DFT results

At the r²SCAN level, the (010) surface of CdInSbTe [Pmn21] shows an ionization potential of 4.92 eV.